First-principles data

We ran HSE06 on r²SCAN geometries on an O atom (bonded to 1 In, 1 Ga and 1 Zn; 3.93 Å from the defect) at an O vacancy holding one H (charge -1; as H on metal; the missing O was bonded to 1 In, 1 Ga and 2 Zn; nearest metals Zn at 1.9 Å, Ga at 1.9 Å, In at 2.3 Å, Zn at 2.4 Å and Ga at 3.5 Å) in reduced-density amorphous InGaZnO4 (ρ = 5.53 g cm⁻³) (remark: such values missed their lab check; a learned potential made the glass; it may ionize in a larger cell; metals trap two of the electrons, and in HSE06 such forms are almost never as stable as charge +1; the sign means little, as η is near 1) and found that its ¹⁷O NMR quadrupolar coupling parameter C_Q is -3.87 MHz.